orthorhombic ordered FeTe0.25Se0.75 (space group Amm2), T = 300 K by r²SCAN+rVV10 → lattice thermal conductivity κL of an individual 100 nm crystallite along the a axis 4.9 W/m-K, grain-interior phonon thermal conductivity parallel to b at 100 nm grain size 3.8 W/m-K, lattice contribution to the thermal conductivity along c within one grain of size 100 nm 0.75 W/m-K